Computed values

compound & symmetry & case & method & result \\
\hline
full-Heusler MnCo$_2$Si & - & antimony at the silicon position ($\mathrm{Sb_{Si}}$), 1 out of 8 & r2SCAN & lattice constant a 5.635 Å; mean distance from the doped site to its 8 nearest neighbours 2.514 Å; change in volume per atom 2.773 % \\
Nb$_{15}$ReRh$_{16}$ & I4/mmm & - & r2SCAN & lattice constant a 8.050 Å; lattice constant c 15.38 Å \\
rock salt ScS & - & boron at the sulfur position ($\mathrm{B_{S}}$), doped with 12.5% boron & r2SCAN & lattice constant a 5.189 Å; mean distance from the doped site to its 6 nearest neighbours 2.401 Å; change in volume per atom -1.101 % \\
Cu$_3$NbS$_2$Te$_2$ & Cmm2 & bismuth at the tellurium position ($\mathrm{Bi_{Te}}$), 1 out of 8 & r2SCAN & lattice constant a 8.004 Å; lattice constant b 8.220 Å; lattice constant c 5.709 Å; mean distance from the doped site to its 4 nearest neighbours 2.723 Å; change in volume per atom -0.025 % \\
Ba$_5$In$_2$Sn & Fmmm & silicon at the tin position ($\mathrm{Si_{Sn}}$), 1 out of 4 & r2SCAN & lattice constant a 12.69 Å; lattice constant b 12.70 Å; lattice constant c 17.43 Å; mean distance from the doped site to its 8 nearest neighbours 3.596 Å; change in volume per atom -1.353 % \\
BaCaPd10 & Pmmm & - & r2SCAN & lattice constant a 4.409 Å; lattice constant b 5.414 Å; lattice constant c 9.388 Å \\
Ta$_2$CrB$_6$ & P6/mmm & carbon at the boron position ($\mathrm{C_{B}}$) (site 1 of 2), 1 out of 24 & r2SCAN & lattice constant a 3.047 Å; lattice constant c 9.764 Å; mean distance from the doped site to its 3 nearest neighbours 1.723 Å; change in volume per atom -0.326 % \\
CoGa$_2$ & P2$_1$/m & cadmium at the gallium position ($\mathrm{Cd_{Ga}}$) (11-fold site), 1 out of 24 & r2SCAN & lattice constant a 3.705 Å; lattice constant b 10.44 Å; lattice constant c 6.599 Å; mean distance from the doped site to its 11 nearest neighbours 2.777 Å; change in volume per atom 1.228 % \\